Calculated properties

When Pb substitutional at the W site of freestanding single-layer 2H-WSe₂ is calculated with hybrid DFT (HSE06) (remark: such values missed their lab check), the transition level above valence band (+1/0) is 0.25 eV, the transition level below conduction band (+1/0) is 1.83 eV, the transition level relative to the vacuum level (+1/0) is -5.22 eV, the transition level above valence band (0/-1) is 1.07 eV, the transition level below conduction band (0/-1) is 1.01 eV and the transition level relative to the vacuum level (0/-1) is -4.40 eV.
When Pt on the Ge site in alpha-quartz GeO₂ is calculated with r2SCAN with HSE06 band edges (remark: spin-orbit coupling matters here, and is left out; less sure for a partly filled d or f shell; the host's gap may be too narrow), the transition level above valence band (-1/-2) is 4.95 eV and the transition level below conduction band (-1/-2) is 0.54 eV.